crystal; space group; case; method; remark; substitution energy [eV]
YAu2Al4Si; P4/nmm; Pt substituting for Au (5-fold site), 1 in 8; HSE06; -; -1.76
cubic NbMnFeAl; F-43m, no. 216; Mo substitutional on Nb, 1 in every 8 substituted; PBEsol; -; 0.32
tetragonal Cs2IrClBr5; I4mm, no. 107; Sb substitutional on Ir, 1 in every 4 substituted; SevenNet-0 (machine-learned potential); -; -1.20
cubic Bi2Pd; Pa-3, no. 205; Sn substitutional on Bi, 1 in every 16 substituted; PBEsol; -; -0.11
ZrRhAu; I4mm; Mn substituting for Rh, 1 in 9; r2SCAN; -; 0.53
cubic InTe (indium(II) telluride); Fm-3m, no. 225; I substitutional on Te, 1 in every 16 substituted; PET-OMat-S (machine-learned potential); -; -0.13
rhombohedral Ga2O3 (gallium sesquioxide); R3m, no. 160; Sn substitutional on Ga (5-fold site), 1 in every 14 substituted; PBEsol; doubtful: two programs disagree under PBEsol; 2.71
Fe4RhNi3; Pmma; Pd substituting for Rh, 1 in 4; PBEsol; -; -0.01
Cu3P2O8; R3; Si substituting for P (site 2 of 2), 1 in 4; r2SCAN; not the ground state; 1.05
trigonal BaCu2GeSe4; P3121, no. 152; Hg substitutional on Cu, 1 in every 6 substituted; SevenNet-l3i5 (machine-learned potential); -; 0.29
Ti6Ga2P; P-62m; Al substituting for Ga, 1 in 6; PET-OMat-S (machine-learned potential); -; 0.48
rhombohedral Fe3PtN; R-3m, no. 166; P substitutional on N, 1 in every 7 substituted; r2SCAN+rVV10; -; 2.30